CuSScSe2Sr (No. 63), N at the S position, at the chemical potential limit most favorable to the defect by r2SCAN with HSE06 band edges -> E_form (E_F at midgap) 2.21 eV
ordered Mg0.5Zn0.5S (No. 26), Li at the Mg position, at the chemical potential limit most favorable to the defect by r2SCAN with HSE06 band edges -> E_form (E_F at midgap) 0.01 eV
AuCl (No. 141), S at the Cl position, μ_i fixed by the host's decomposition phases by r2SCAN+rVV10 with HSE06 band edges -> defect formation energy ΔH_D,q (q = +1, E_F = E_V) 1.67 eV, defect formation energy ΔH_D,q (q = 0, E_F = E_V) 0.76 eV, defect formation energy ΔH_D,q (q = -1, E_F = E_V) 1.83 eV
stoiberite (Cu5O10V2), (10-2)-oriented surface, outermost layer Cu, subsurface O by r2SCAN -> calculated energy gap at the surface 0.29 eV
MgSi0.5Ge0.5N2 (No. 33), chemically disordered alloy by r2SCAN -> average nearest-neighbor distance d(Si–N) 1.76 Å, average nearest-neighbor distance d(Ge–N) 1.85 Å
AsGeSe (No. 52), S at the Se position, at the chemical potential limit most favorable to the defect by r2SCAN+rVV10 with HSE06 band edges (remark: further charges may be stable) -> defect formation energy ΔH_D,q (q = 0, E_F = E_V) 0.00 eV
Bi3SbO7 (P-1) by r2SCAN with HSE06 band edges -> p-type limit of E_F − E_V 0.93 eV
C3H12Li2N6O7S (No. 15), (100)-oriented surface, outermost layer H, subsurface O, from the bulk band edges by HSE06 -> electron affinity 0.2 eV
Y6P2TeSe3 (C2/m), (001) surface, ending in half a plane of Te over Y by r2SCAN -> perpendicular relaxation of the outermost tellurium atoms away from the slab's central plane 0.30 Å
half-Heusler NiSnZr (No. 216), Sb at the Sn position by HSE06 (remark: further charges may be stable) -> charge-state transition level (+/0) referenced to the VBM 0.57 eV, charge-state transition level (+/0) under the CBM 0.01 eV
B2Ba2ClO6Yb (No. 11), (101)-oriented surface, outermost layer Cl, subsurface 2 O by r2SCAN -> on-site magnetic moment μ of the outermost Yb atoms 0.92 μ_B
CuAu-ordered In0.5Al0.5As (No. 115), C at the As position by r2SCAN+rVV10 with HSE06 band edges -> charge-state transition level (0/-) referenced to the VBM 0.04 eV, charge-state transition level (0/-) under the CBM 1.49 eV